Within DD-r2SCAN, Fe replacing Si (FeSi) in 4H-SiC (on the hexagonal site of Si, net spin 4 μB at charge 0 and 5 μB at charge -1) (remark: such barriers missed their lab check, and real ones can be far lower) is found to have a Marcus capture barrier (hole capture at charge -1) of 0.48 eV.